| Compound | Space group | System | Theory | Cell parameter a [Å] | Lattice parameter c [Å] | avg. dopant–NN distance (6 neighbors) [Å] | Atomic volume change ΔΩ/Ω0 [%] |
|---|---|---|---|---|---|---|---|
| GeS2Sb2Te2 | #160 | Cu_Ge, 1 in 4 | rev-vdW-DF2 | 4.080 | 39.06 | 3.003 | -0.443 |